DFT results

We ran GGA-PBEsol on Pb₂HfTiO₆ [Imm2] (under 12 GPa pressure) and found that its lattice parameter along the a axis is 5.260 Å, its b lattice parameter is 5.213 Å, its cell parameter along the c axis is 9.371 Å, its ρ is 9.522 g/cm^3, its average nearest-neighbor distance ⟨d_NN⟩ is 2.009 Å and its shortest O nearest-neighbour distance is 1.837 Å. When MgZr₂Au₃ [P4/mmm] is calculated with GGA-PBEsol, the lattice parameter along the a axis is 3.084 Å, the cell parameter along the c axis is 11.58 Å, the ρ is 12.03 g/cm^3 and the average nearest-neighbor distance ⟨d_NN⟩ is 2.890 Å. When NbW₅ [P1̄] is calculated with r²SCAN, the lattice parameter along the a axis is 3.182 Å, the b lattice parameter is 5.290 Å, the cell parameter along the c axis is 6.383 Å, the ρ is 17.29 g/cm^3, the average nearest-neighbor distance ⟨d_NN⟩ is 2.743 Å and the average nearest-neighbor distance around Nb (CN = 8) is 2.777 Å. We ran HSE on Mg₂Cd₂HgSeTe₄ [Cm] (-1% biaxial strain parallel to (010)) and found that its lattice parameter along the a axis is 23.44 Å, its b lattice parameter is 4.605 Å, its cell parameter along the c axis is 6.343 Å, its ρ is 5.356 g/cm^3, its average nearest-neighbor distance ⟨d_NN⟩ is 2.722 Å and its shortest Mg nearest-neighbour distance is 2.562 Å. We ran GGA-PBEsol on NbNi₂Ga [Immm] and found that its lattice parameter along the a axis is 4.180 Å, its b lattice parameter is 4.183 Å, its cell parameter along the c axis is 5.904 Å, its ρ is 9.008 g/cm^3, its average nearest-neighbor distance ⟨d_NN⟩ is 2.557 Å and its average nearest-neighbor distance around Nb (CN = 8) is 2.559 Å. We ran r²SCAN on thallium aluminum molybdate [P3̄m1] and found that its lattice parameter along the a axis is 5.566 Å, its cell parameter along the c axis is 7.362 Å, its ρ is 4.634 g/cm^3 and its average nearest-neighbor distance ⟨d_NN⟩ is 1.869 Å. We ran r²SCAN on In3GaP2Sb2 [R3m] and found that its lattice parameter along the a axis is 4.326 Å, its cell parameter along the c axis is 42.54 Å, its ρ is 5.199 g/cm^3, its average nearest-neighbor distance ⟨d_NN⟩ is 2.578 Å, its shortest In nearest-neighbour distance is 2.567 Å and its longest In–neighbour distance in the first coordination sphere is 2.825 Å. We ran r²SCAN on hafnon (hafnium(IV) silicate) and found that its lattice parameter along the a axis is 6.582 Å, its cell parameter along the c axis is 5.972 Å, its ρ is 6.947 g/cm^3, its average nearest-neighbor distance ⟨d_NN⟩ is 1.705 Å, its shortest Hf nearest-neighbour distance is 2.117 Å and its longest Hf–neighbour distance in the first coordination sphere is 2.264 Å. When it is measured, a = 6.581, c = 5.967 Å and the density is 6.97 g/cm³ (zircon type (hafnon), synthetic). We ran r²SCAN on MoPt₂Au₂ [P3̄m1] (ε_[11̄00] = +1%, uniaxial) and found that its lattice parameter along the a axis is 2.827 Å, its cell parameter along the c axis is 11.85 Å, its ρ is 17.97 g/cm^3, its average nearest-neighbor distance ⟨d_NN⟩ is 2.750 Å, its shortest Au nearest-neighbour distance is 2.792 Å and its longest Au–neighbour distance in the first coordination sphere is 3.033 Å. When LuCuO₂ [R3̄m] (+2% biaxial strain parallel to (101̄0)) is calculated with HSE, the lattice parameter along the a axis is 3.424 Å, the cell parameter along the c axis is 17.48 Å, the ρ is 7.468 g/cm^3, the average nearest-neighbor distance ⟨d_NN⟩ is 1.949 Å, the shortest Cu nearest-neighbour distance is 1.852 Å and the longest Cu–neighbour distance in the first coordination sphere is 1.852 Å. When MnFeGa₂ [P4/mmm] is calculated with GGA-PBEsol, the lattice parameter along the a axis is 3.708 Å, the cell parameter along the c axis is 3.630 Å, the ρ is 8.325 g/cm^3, the average nearest-neighbor distance ⟨d_NN⟩ is 2.595 Å and the average nearest-neighbor distance around Ga (CN = 12) is 2.604 Å. We ran r²SCAN+D3(BJ) on HfZr₄S₃Se₇ [P3m1] (ε_[112̄0] = +1%, uniaxial) and found that its lattice parameter along the a axis is 3.750 Å, its cell parameter along the c axis is 30.34 Å, its ρ is 5.328 g/cm^3, its average nearest-neighbor distance ⟨d_NN⟩ is 2.632 Å, its shortest Hf nearest-neighbour distance is 2.663 Å and its longest Hf–neighbour distance in the first coordination sphere is 2.672 Å. When beryllium monoxide [P6₃/m] (under 1.5 GPa pressure) is calculated with r²SCAN, the lattice parameter along the a axis is 6.378 Å, the cell parameter along the c axis is 2.742 Å, the ρ is 2.579 g/cm^3, the average nearest-neighbor distance ⟨d_NN⟩ is 1.572 Å, the shortest O nearest-neighbour distance is 1.572 Å and the longest O–neighbour distance in the first coordination sphere is 1.735 Å. Experimentally, BeO (P63mc) at ambient pressure has a density of 3000 kg/m³ (300 K). When NbVFe [Imma] is calculated with r²SCAN, the lattice parameter along the a axis is 4.897 Å, the b lattice parameter is 5.061 Å, the cell parameter along the c axis is 6.652 Å, the ρ is 8.044 g/cm^3, the average nearest-neighbor distance ⟨d_NN⟩ is 2.541 Å and the shortest Nb nearest-neighbour distance is 2.778 Å. We ran GGA-PBEsol on Si₂CGe [Pmm2] (remark: doubtful: the k-mesh, or the interpolation on it, may be too coarse) and found that its lattice parameter along the a axis is 3.363 Å, its b lattice parameter is 3.569 Å, its cell parameter along the c axis is 5.120 Å, its shortest Ge nearest-neighbour distance is 2.081 Å and its longest Ge–neighbour distance in the first coordination sphere is 2.338 Å. We ran r²SCAN on Au₂Ge₂BiSb [Pm] (ε_[001] = -0.5%, uniaxial) and found that its lattice parameter along the a axis is 5.027 Å, its ρ is 10.60 g/cm^3, its average nearest-neighbor distance ⟨d_NN⟩ is 2.694 Å, its shortest Ge nearest-neighbour distance is 2.601 Å and its longest Ge–neighbour distance in the first coordination sphere is 2.659 Å. We ran r²SCAN on Cd₂Hg₃Te₅ [R3m] and found that its lattice parameter along the a axis is 4.647 Å, its cell parameter along the c axis is 56.79 Å, its ρ is 6.870 g/cm^3 and its average nearest-neighbor distance ⟨d_NN⟩ is 2.842 Å. We ran r²SCAN on Sc₂ZnGeO₆ [R3] and found that its lattice parameter along the a axis is 5.185 Å, its cell parameter along the c axis is 13.89 Å, its ρ is 4.988 g/cm^3, its average nearest-neighbor distance ⟨d_NN⟩ is 1.949 Å, its shortest Sc nearest-neighbour distance is 2.058 Å and its longest Sc–neighbour distance in the first coordination sphere is 2.169 Å. We ran r²SCAN on ScV3B8 [P6/mmm] and found that its lattice parameter along the a axis is 3.012 Å, its cell parameter along the c axis is 12.60 Å, its ρ is 4.770 g/cm^3 and its average nearest-neighbor distance ⟨d_NN⟩ is 1.937 Å. When FeIr5 [Cmmm] is calculated with r²SCAN, the lattice parameter along the a axis is 3.835 Å, the b lattice parameter is 11.45 Å, the cell parameter along the c axis is 3.813 Å, the ρ is 20.17 g/cm^3, the average nearest-neighbor distance ⟨d_NN⟩ is 2.683 Å and the shortest Fe nearest-neighbour distance is 2.676 Å. We ran r²SCAN on Hg₄S₃Se [Pmn2₁] and found that its lattice parameter along the a axis is 8.473 Å, its b lattice parameter is 7.338 Å, its cell parameter along the c axis is 6.922 Å, its ρ is 7.543 g/cm^3, its average nearest-neighbor distance ⟨d_NN⟩ is 2.578 Å and its average nearest-neighbor distance around Se (CN = 4) is 2.672 Å. When gold [Fm3̄m] (+3% biaxial strain parallel to (111)) is calculated with r²SCAN, the lattice parameter along the a axis is 4.154 Å, the ρ is 18.31 g/cm^3, the average nearest-neighbor distance ⟨d_NN⟩ is 2.870 Å, the shortest Au nearest-neighbour distance is 2.870 Å, the longest Au–neighbour distance in the first coordination sphere is 3.003 Å and the strain along the (111) plane normal is -3.905 %. As measured, unstrained Au (Fm-3m) has a density of 19.32 g/cm³ (cast). As measured, unstrained Au (fcc, Fm-3m) has a = 4.079 Å (298 K, X-ray diffraction). When CoRh₃O₈ [R3̄m] is calculated with rVV10, the lattice parameter along the a axis is 6.090 Å, the cell parameter along the c axis is 12.80 Å, the ρ is 6.005 g/cm^3 and the average nearest-neighbor distance ⟨d_NN⟩ is 1.952 Å. We ran r²SCAN on La3In2 [Immm] and found that its lattice parameter along the a axis is 5.328 Å, its b lattice parameter is 7.440 Å, its cell parameter along the c axis is 8.125 Å, its ρ is 6.665 g/cm^3 and its average nearest-neighbor distance ⟨d_NN⟩ is 3.135 Å.